Computed values

| formula | symmetry | functional | average Na-site bond length (6 nearest neighbors) [angstrom] |
|---|---|---|---|
| NaCrO2 | C2/m | GGA-PBE | 2.369 |